[rev-vdW-DF2] selenium (Se), (001)-oriented slab, thickness of about 11 Å, with substitution of the outermost Se by S: work function = 4.96 eV
[SOGGA] Zn2InPN4 in Pmn21, Zr substituting for In, 1 in 4 (remark: doubtful: the moment doesn't fit the electron count, so bands are partly filled on this k-mesh): net spin moment of the cell = 0.529 μB, largest spin moment on one atom = 0.306 μB
[r²SCAN] Ag2CdSiSe2Te2 in C2: lattice constant a = 13.65 Å, lattice constant b = 6.086 Å, lattice constant c = 6.044 Å
[r²SCAN] (11-20) LaPtPdIn surface in R3m, thickness t = 9.2 Å: surface energy = 1.12 J/m2
[HSE06+D3(BJ)] V2Te in P4/nmm, Se at the Te position (Se_Te), 1 out of 8: substitution energy = -0.81 eV
[r²SCAN] Hf4C3S in P6_3/mmc: density of states within about 0.4 eV of the Fermi level = 0.266 states/eV per atom
[LDA] (11-20) LaYP2 surface in R-3m, thickness t = 10.2 Å: density of states within about 0.2 eV of the Fermi level = 0.339 states/eV per atom
[r2SCAN+SOC] Y2NiGe6 in Amm2, (010) surface, 4.0 Å film: density of states within about 0.2 eV of the Fermi level = 0.503 states/eV per atom
[HSE06] Sr6HfO8 in Fm-3m: theoretical widest gap near the Fermi level = 5.269 eV, theoretical gap between filled and empty levels = 5.269 eV
[PET-OMAD-S (machine-learned potential)] Cu7Al in Fm-3m, Zn at the Al position (Zn_Al), 1 out of 4: substitution energy = 0.41 eV
[r²SCAN] Mg2PtPd in Cmmm, neutral Pd-on-Pt antisite (Pd_Pt), supercell of 32 atoms: density of states within about 0.4 eV of the Fermi level = 0.237 states/eV per atom
[HSE06] cesium octafluororhenate(VII) (CsReF8) in P4/nmm, K at the Cs position (K_Cs), 1 out of 4: substitution energy = 0.34 eV
[HSE06] Mg3MnN3 in Cmcm, neutral vacancy on the Mg sublattice (V_Mg) (5-fold site), relative to the pure elements, supercell of 28 atoms (remark: doubtful: it includes the strain energy of another functional's geometry): formation energy = 3.96 eV
[LDA] palladium diselenide (PdSe2) in Pa-3, (001) face, thickness t = 9.3 Å (remark: doubtful: it includes the strain energy of another functional's geometry): surface energy = 0.73 J/m2
[vdW-DF3-opt1] V5Ga2Si in Fmmm, neutral Si-on-Ga antisite, 32-atom cell: density of states within about 0.4 eV of the Fermi level = 0.612 states/eV per atom
[PBEsol] Sr6N2OF3 in C2/m: density of states within about 0.4 eV of the Fermi level = 0.250 states/eV per atom, shear modulus (Hill average) = 34.33 GPa, Young's modulus (Hill average) = 83.90 GPa, Poisson's ratio (Hill average) = 0.222, longitudinal speed of sound in a polycrystal = 4.487 km/s, transverse speed of sound in a polycrystal = 2.682 km/s
[MACE-MPA-0 (machine-learned potential)] La4Pd2Ag5 in P2/m: bulk modulus = 53 GPa
[v2-sregTM] (001) Sr5Ca2 surface in C2/c, thickness t = 5.3 Å: work function = 2.57 eV
[PBEsol] (100) TaVMo surface in P4/nmm, thickness t = 4.7 Å: surface energy = 3.19 J/m2
[r²SCAN] A15 niobium-germanium, Rh at the Ge position (Rh_Ge), 25% Rh-doped: lattice constant a = 5.144 Å, mean distance from the doped site to its 12 nearest neighbours = 2.909 Å, change in volume per atom = -0.188 %
[r²SCAN] Mg3BN3 in P4/mmm, Na substituting for Mg (5-fold site), 1 in 24: largest spin moment on one atom = 0.177 μB
[optPBE-vdW] Cu2HgGeS2Se2 in Fmm2, Zn at the Hg position (Zn_Hg), 1 out of 4 (remark: doubtful: it includes the strain energy of another functional's geometry): substitution energy = -1.18 eV
[SCAN] copper chromium disulfide (CuCrS2) in R3m, (11-20) face, thickness t = 5.2 Å: work function = 5.30 eV
[r²SCAN] (111) Ni6In2C surface in Fm-3m, thickness t = 4.3 Å: surface energy = 1.48 J/m2
[PBEsol] (10-10) NbFe3Ga2 surface in P-3m1, thickness t = 10.7 Å: work function = 4.08 eV
[r²SCAN] TaVFe in P4/nbm: density = 11.29 g/cm³, mean distance to the nearest neighbour = 2.463 Å, lattice constant a = 5.836 Å, lattice constant c = 9.935 Å, mean distance from Fe to its 10 nearest neighbours = 2.507 Å
[WC] alumina (Al2O3) in P2_1/c, (010) face, thickness t = 6.0 Å: electron affinity = 3.78 eV [experiment: Al2O3 (phase not stated): electron affinity 1.35 eV]
[PET-OMat-S (machine-learned potential)] Pt2Pd3Cu in P4/mmm: volume = 14.8 Å³/atom
[PBEsol] CuSiAsS in R3m (remark: without LO-TO splitting): highest zone-center phonon = 548 cm-1
[vdW-DF2] InNiO3 in R3c, Cd at the Ni position (Cd_Ni), 1 out of 8 (remark: doubtful): net spin moment of the cell = 6 μB
[r²SCAN] Ti2Sn in P63/mmc, (10-10) surface, 4.1 Å film: work function = 4.43 eV
[r²SCAN] Zr2CoNi9 in P4/mmm: lattice constant a = 3.672 Å, lattice constant c = 10.79 Å